Ba2TiRuO6 in P4/mmm, tetragonal, at 2 GPa; PBE (remark: doubtful); largest spin moment on one atom: 0.458 μB
MnCl2 in C2/m, +2.25% shear strain between [100] and [010]; rev-vdW-DF2; largest spin moment on one atom: 4.401 μB; energy relative to the unstrained cell: 0.676 meV/atom; shear stress: 0.433 GPa
KRbMn2F6 in Fm-3m, +2.25% biaxial strain in the (001) plane; PBE; largest spin moment on one atom: 4.412 μB; energy relative to the unstrained cell: 4.696 meV/atom; mean in-plane stress, positive in tension: 2.291 GPa
Mn6PbO8 in Fm-3m; r2SCAN; largest spin moment on one atom: 4.150 μB
K2AgFeF6 in Fm-3m, cubic, +1% uniaxial deformation along [111]; PBE (remark: not the ground state); largest spin moment on one atom: 4.093 μB; energy relative to the unstrained cell: 0.675 meV/atom; uniaxial stress, positive in tension: 0.152 GPa
GdMn6GaGe5 in P6mm, hexagonal; PBE+U; largest spin moment on one atom: 7.030 μB
SrAsFeReO6 in R3, rhombohedral, constrained to the SrAsFeMnO6 lattice; PBE; largest spin moment on one atom: 3.496 μB
Ag2MnI6O18 in P3, trigonal; r2SCAN; largest spin moment on one atom: 2.880 μB
TlV2CrF11 in C2/m, monoclinic; PBE+U; largest spin moment on one atom: 2.900 μB
BaCoPO5 in C2, monoclinic; r2SCAN; largest spin moment on one atom: 2.850 μB
ScNi5Al7 in Imm2, orthorhombic; PBE; largest spin moment on one atom: 0.000 μB
MgFeTi2O6 in P1; r2SCAN; largest spin moment on one atom: 3.630 μB
Eu2Pd3AuSi4 in P-4m2; PBE+U; largest spin moment on one atom: 6.690 μB
Na4V7NiO16 in Pm; r2SCAN; largest spin moment on one atom: 1.750 μB
MgCr2Se4 in Fd-3m, at 5 GPa; r²SCAN+rVV10; largest spin moment on one atom: 3.108 μB
Sr2MnPtO6 in P4/mmm, tetragonal; PBE (remark: doubtful); largest spin moment on one atom: 2.868 μB
LiCuNiO2 in Pnma, orthorhombic; r2SCAN; largest spin moment on one atom: 1.040 μB
LiCr3O8 in Pnnm, orthorhombic, +1% uniaxial deformation along [001]; r²SCAN0 (remark: not the ground state); largest spin moment on one atom: 2.431 μB
1T-Li2MnO2; mBJ; largest spin moment on one atom: 4.617 μB
clinopyroxene NaTiSi2O6, -0.75% uniaxial deformation along [100]; PBE; largest spin moment on one atom: 0.837 μB; energy relative to the unstrained cell: 0.377 meV/atom; uniaxial stress, positive in tension: -1.202 GPa
MoVTe4 in P-6m2; r2SCAN; largest spin moment on one atom: 1.213 μB
Ag6Ti2CrF18 in P-3m1, trigonal; PBE+U; largest spin moment on one atom: 2.940 μB
Li2Co12As7 in P-6, hexagonal; PBE; largest spin moment on one atom: 0.410 μB
MnAs2O6 in P-31m, trigonal; r²SCAN+rVV10; largest spin moment on one atom: 4.584 μB
LiCr2InF8 in I422, tetragonal, FM state; revPBE; largest spin moment on one atom: 3.456 μB
MnNiO2 in P2/m, monoclinic; LAK; largest spin moment on one atom: 4.455 μB
Y4CoO7 in P-1, triclinic; PBE+U; largest spin moment on one atom: 2.580 μB
Na2KCrF6 in Fm-3m; PBE; largest spin moment on one atom: 3.036 μB
Na2MgVF7 in Imma, orthorhombic; r2SCAN; largest spin moment on one atom: 1.880 μB
MgCo7O8 in Cm, monoclinic; PBE+U; largest spin moment on one atom: 2.650 μB
GdOBr in P4/nmm, tetragonal; RPBE+D3(BJ); largest spin moment on one atom: 6.985 μB
GdPd4B4 in P42/nmc, tetragonal; PBE+U; largest spin moment on one atom: 6.900 μB